DFT results

formula, symmetry, theory, enthalpy of formation [eV atom⁻¹]
Ca2InGa2, P4/mbm, GGA-PBE, -0.43
Al₃Ce₃CuGa₂, #189, GGA-PBE, -0.46
As₂CaLa₄Te, #140, GGA-PBE, -1.12
Al₂Cu₃FeTi₂, #224, r²SCAN, -0.33